Computed values

Q: What does r²SCAN+rVV10 give for tetragonal Ag₂InAsTe₄ [I4̄, No. 82]?
A: The calculated minimum direct band gap with spin-orbit coupling is 0.90 eV.

Q: What does DFT (r2SCAN) give for tetragonal zirconium molybdenum nitride ZrMoN [P4/nmm, No. 129]?
A: The 4d-projected electron count per Zr site in the occupied bands is 2.5, the band center ε_4d − EF of occupied Zr states is -3.60 eV, the 4d-projected electron count per Mo site in the occupied bands is 5.1, the band center ε_4d − EF of occupied Mo states is -2.35 eV, the 2p-projected electron count per N site in the occupied bands is 4.1 and the band center ε_2p − EF of occupied N states is -4.91 eV.

Task: estimate the DFT (r2SCAN) result for monoclinic SrCu₂(SeO₃)₂Cl₂ [P2₁, No. 4].
Answer: 46 component of the elastic stiffness tensor in Voigt notation -0.9 GPa

Task: estimate the DFT (r2SCAN) result for recoil-free γ-ray resonance absorption by neptunium-237 in orthorhombic bismuth cadmium neptunium oxide Bi₂CdNpO₈ [Cmmm, No. 65].
Answer: Np Mössbauer shift δ (w.r.t. NpAl₂) -59 mm/s

Q: What does DFT (r2SCAN) give for rhombohedral Na₈CmSi₆O₁₈ [R3̄m, No. 166]?
A: The electric field gradient Vzz at Si is -4.47 ×10²¹ V/m² and the (Vxx − Vyy)/Vzz at the Si site is 0.55.

Q: What does r²SCAN+rVV10 give for NbCl4F [P-1]?
A: The 4d-projected electron count per Nb site in the occupied bands is 2.8, the occupied Nb 4d band centre relative to the VBM is -2.86 eV, the 3p-projected electron count per Cl site in the occupied bands is 5.2, the occupied Cl 3p band centre relative to the VBM is -1.39 eV, the 2p-projected electron count per F site in the occupied bands is 5.5 and the occupied F 2p band centre relative to the VBM is -4.34 eV.

Q: What does hybrid DFT (HSE06) give for monoclinic francium potassium iron oxide Fr₂K₄Fe₂O₅ [C2/m, No. 12]?
A: The calculated band gap Eg is 2.6 eV.

Q: What does r²SCAN+rVV10 give for hexagonal intermetallic Am₃Bi [P6₃/mmc, No. 194]?
A: The unsigned on-site spin magnetic moment (Am, w/ SOC) is 6.72 Bohr magnetons, the unsigned on-site spin magnetic moment (Bi, w/ SOC) is 0.17 Bohr magnetons and the total spin mag. moment incl. SO coupling is 21.88 μB per formula unit.